Formula  Space group  Method  Remark  Highest-frequency Γ mode without LO–TO splitting [1/cm]
Na₂TeO₄  Cmmm  r²SCAN  without LO-TO splitting  742
NaMgBO₃  C2/m  r²SCAN  without LO-TO splitting  1270
LiLuTe₂  R3̄m  r2SCAN+rVV10  without LO-TO splitting  218
TlPaO₄  I4₁/a  r²SCAN  without LO-TO splitting  627
RbAc₂CuTeSe₃  Cmcm  r²SCAN  without LO-TO splitting  203
BiAl(BO₃)₂  R3̄c  r²SCAN  without LO-TO splitting  1263
CsRb₂K₂F₅  Immm  r2SCAN+rVV10  without LO-TO splitting  284
NaSnP  R3m  r²SCAN  without LO-TO splitting  315
NbO₂  P2₁/c  r2SCAN+rVV10  without LO-TO splitting  773
KAg₂PS₄  I4̄2m  r²SCAN  without LO-TO splitting  523
HgBO₂  C2  HSE06  without LO-TO splitting  1413
ZnICl  P31  r2SCAN+rVV10  without LO-TO splitting  285